| formula | space group | case | method | remark | surface formation energy [J m-2] |
|---|---|---|---|---|---|
| CsVCl6 | C2/m | (010) surface, 10.3 Å film | WC | doubtful: it includes the strain energy of another functional's geometry | 0.04 |
| rutile-type iridium dioxide(101) surface | - | 5.2 Å film | PBEsol | - | 1.86 |
| TaAu5 | P-62m | (10-10) surface, 8.5 Å film | r2SCAN | - | 1.34 |
| Sn-Au compound SnAu | Pm-3m, #221 | (110)-oriented surface, 7.4 Å film | LDA | doubtful: it includes the strain energy of another functional's geometry | 0.63 |
| Sr-La-Ag compound Sr2LaAg6 | P6/mmm, #191 | (10-10)-oriented surface, 14.2 Å film | HISS | doubtful: it includes the strain energy of another functional's geometry | 0.70 |
| V-Sn compound VSn | I4/mmm, #139 | (001)-oriented surface, 22.3 Å film | LDA | doubtful: it includes the strain energy of another functional's geometry | 0.75 |
| calcium rhodium silicide (CaRhSi) | P4/nmm, #129 | (101)-oriented surface, 14.0 Å film | r2SCAN | - | 1.27 |
| W-Mo compound W2Mo13 | P-1, #2 | (110)-oriented surface, 8.4 Å film | vdW-DF3-opt2 | doubtful: it includes the strain energy of another functional's geometry | 3.60 |
| Y-Ti-Ru compound YTi2Ru3 | P4/mmm, #123 | (110)-oriented surface, 6.6 Å film | PBEsol | - | 2.22 |
| Mn-Ni-Cu compound MnNiCu2 | I-4m2, #119 | (100)-oriented surface, 7.2 Å film | PET-OMat-S (machine-learned potential) | - | 1.85 |
| strontium palladium nickel antimonide (SrPdNiSb2) | P4/nmm, #129 | (100)-oriented surface, 6.8 Å film | PBEsol | - | 0.86 |
| nickel gallium silicide (Ni2GaSi) | P4/mmm, #123 | (110)-oriented surface, 5.9 Å film | WC | doubtful: it includes the strain energy of another functional's geometry | 1.29 |
| Ta-W-Cr compound Ta3W4Cr | P4/mmm, #123 | (110)-oriented surface, 6.7 Å film | PET-OMat-S (machine-learned potential) | - | 2.80 |
| ordered InP0.8As0.2(11-20) surface | R-3m, #166 | 5.8 Å film | HISS | doubtful: it includes the strain energy of another functional's geometry | 0.85 |
| V-Ru compound VRu3 | Pm-3m, #221 | (111)-oriented surface, 6.5 Å film | PBEsol | - | 2.68 |
| Co-Pt compound CoPt2 | P-62m, #189 | (10-10)-oriented surface, 6.3 Å film | MEAM (force field) | - | 1.85 |
| tantalum tin selenide (TaSnSe2) | P-6m2, #187 | (11-20)-oriented surface, 10.2 Å film | r²SCAN+SOC | - | 0.82 |
| Ir-Ni compound Ir4Ni5 | I4/mmm, #139 | (100)-oriented surface, 7.8 Å film | LDA | doubtful: it includes the strain energy of another functional's geometry | 4.10 |
| lanthanum iron aluminum oxide (LaFe2AlO6) | Imm2, #44 | (100)-oriented surface, 5.6 Å film | PBEsol | doubtful | 0.93 |
| hafnium zirconium niobium nitride (Hf2ZrNbN4) | R-3m, #166 | (11-20)-oriented surface, 4.7 Å film | r2SCAN | - | 2.81 |
| ordered Ga0.6Al0.4P0.6Sb0.4(100) surface | Imm2, #44 | 6.1 Å film | PBEsol | - | 0.76 |
| In2AlBSb4(010) surface | Cm, #8 | 4.3 Å film | PET-OMAD-S (machine-learned potential) | - | 0.37 |
| Ca-Mg-In compound CaMgIn | P-62m, #189 | (10-10)-oriented surface, 20.7 Å film | vdW-DF2 | doubtful: it includes the strain energy of another functional's geometry | 0.80 |
| gold copper germanide (Au8CuGe2) | C2/m, #12 | (010)-oriented surface, 10.6 Å film | PBEsol | - | 0.99 |